CHGNet 0.3.0 (machine-learned potential) run on CaCd2As2 [P-3m1], (11-20) surface plane, 6.7 Å slab finished: surface energy = 0.30 J m-2
MACE-MPA-0 (machine-learned potential) run on ScNbSi2 [Pmc2_1], (010) surface plane, 10.4 Å slab finished: surface energy = 1.89 J m-2
r²SCAN+rVV10 run on zinc-blende AlN, (110) surface plane, 7.7 Å slab (remark: doubtful: it includes the strain energy of another functional's geometry) finished: surface energy = 2.75 J m-2
GGA-PBEsol run on Mn2ZnAl [P4/mmm], (110) surface plane, 5.7 Å slab finished: surface energy = 2.07 J m-2
GGA-PBEsol run on FeB-type HfSi [Pnma], (100) surface plane, 13.7 Å slab finished: surface energy = 2.72 J m-2
GGA-PBE run on AlTaO4 [Pbcn], (010) surface, 16.9 Å film (remark: doubtful: it includes the strain energy of another functional's geometry) finished: surface energy = 1.21 J m-2
PW91 run on C11b NbSi2, (001) surface plane, 12.2 Å slab finished: surface energy = 1.60 J m-2
GGA-PBE run on ordered Zr0.5Ti0.5O2 [P2/c], (001) surface plane, 7.7 Å slab finished: surface energy = 0.95 J m-2
PBE+rVV10L run on t-HfO2, (100) surface plane, 7.2 Å slab (remark: doubtful: it includes the strain energy of another functional's geometry) finished: surface energy = 1.26 J m-2
r²SCAN+D3(BJ)-ATM run on Al2Cu [Cmcm], (010) surface plane, 17.5 Å slab finished: surface energy = 1.45 J m-2
GGA-PBE run on HFeSe2 [Pnnm], (010) surface plane, 8.9 Å slab finished: surface energy = 0.28 J m-2
DFT-LDA run on AlBNAs [Cm], (010) surface plane, 6.6 Å slab (remark: doubtful: it includes the strain energy of another functional's geometry) finished: surface energy = 1.12 J m-2
PET-OMat-S (machine-learned potential) run on orthorhombic MgGeN2, (010) surface plane, 6.6 Å slab finished: surface energy = 1.63 J m-2
GGA-PBEsol run on Ti2VCN2 [P3m1], (11-20) surface plane, 8.9 Å slab finished: surface energy = 3.00 J m-2
GGA-PBEsol run on ordered Ge0.5Si0.5O2 [C222_1], (110) surface plane, 14.9 Å slab finished: surface energy = 0.96 J m-2
GGA-PBE run on CaCdF4 [Pmmn], (100) surface plane, 7.8 Å slab finished: surface energy = 0.53 J m-2
r²SCAN run on In2AlAs2Sb [Imm2], (010) surface, 8.7 Å film (remark: doubtful: it includes the strain energy of another functional's geometry) finished: surface energy = 0.60 J m-2
GGA-PBE run on ordered PtGe0.5Si0.5 [Pmn2_1], (100) surface plane, 7.3 Å slab (remark: doubtful: it includes the strain energy of another functional's geometry) finished: surface energy = 1.34 J m-2
optB88-vdW run on SiO2 [I-4], (110) surface plane, 18.8 Å slab (remark: doubtful: it includes the strain energy of another functional's geometry) finished: surface energy = 1.76 J m-2 [measured: SiO2 (phase not stated): mean surface energy 0.307 J/m² (silica)]
PET-OMat-S (machine-learned potential) run on rutile VO2 [P4_2/mnm], (100) surface plane, 9.2 Å slab finished: surface energy = 1.03 J m-2
PET-OMat-S (machine-learned potential) run on Ba3Al3SiGe2 [R32], (10-10) surface plane, 6.6 Å slab finished: surface energy = 0.67 J m-2
GGA-PBE run on PdNiGeSi [Pmn2_1], (100) surface plane, 8.4 Å slab finished: surface energy = 1.29 J m-2
PBEsol+D3(BJ) run on corundum-type In2O3 [R-3c], (0001) surface, 4.9 Å film (remark: doubtful: it includes the strain energy of another functional's geometry) finished: surface energy = 1.55 J m-2
CHGNet 0.3.0 (machine-learned potential) run on marcasite-type RuP2 [Pnnm], (100) surface, 12.8 Å film finished: surface energy = 1.09 J m-2